Formula & Space group & Case & Method & Remark & Result \\
\hline
MoWS4 & Cm & sheet, 3 layers & HSE06@PBE & doubtful & ionization potential 5.3 eV \\
ordered Hg₀.₅Mg₀.₅Se₀.₅Te₀.₅ & R3m & In on the Hg site (In_Hg), 14.3% In substitution & mBJ & - & calculated widest gap near the Fermi level 1.080 eV; calculated gap between filled and empty levels 0.000 eV \\
ordered In₀.₂Ga₀.₄Al₀.₄N & Cm & neutral vacant N site (Va_N) (next to 4 Al), 30-atom cell, chemical potentials of the pure elements & r2SCAN & - & formation energy 6.0 eV \\
C₂ScTa & R3̄m & - & PET-OMat-S (machine-learned potential) & - & elastic constant C44 173.5 GPa; Poisson's ratio (Hill average) 0.202; longitudinal speed of sound in a polycrystal 7.228 km/s; transverse speed of sound in a polycrystal 4.419 km/s; elastic Debye temperature 638.4 K \\
CaF₄Mg & P4/mmm & Ag on the Ca site (Ag_Ca), substituted fraction x = 1/4 & r2SCAN & - & lattice constant a 3.635 Å; lattice constant c 5.276 Å; mean distance from the doped site to its 8 nearest neighbours 2.315 Å; change in volume per atom -0.456 % \\
K2PtBr4 & P4/mmm & Se substituting for Br, under +2.4% of biaxial strain in the (001) plane (on the ordered crystal's own axes), 6.25% Se & PBE & - & lattice constant a 7.679 Å; lattice constant c 4.372 Å; mean distance from the doped site to its nearest neighbour 2.366 Å; change in volume per atom -0.645 % \\
reidite (ZrSiO4) & I41/a & (001) surface, 13.1 Å film & PBE & - & electron affinity 3.5 eV \\
ordered CdS₀.₆₂₅Se₀.₃₇₅ & P3m1 & Br on the S site (Br_S) (site 3 of 5), substituted fraction x = 1/15 & SevenNet-0+D3(BJ) (machine-learned potential) & - & substitution energy -0.3 eV \\